Computed values

HSE12s gives the (10-10) surface of WRu5 [P-62m] (16.3 Å film) a WF of 4.4 eV.